| compound | space group | functional | enthalpy of formation [eV per atom] |
|---|---|---|---|
| orthorhombic MgLiVO<sub>4</sub> | Cmcm, orthorhombic | r2SCAN+D3(BJ)-ATM | -2.76 |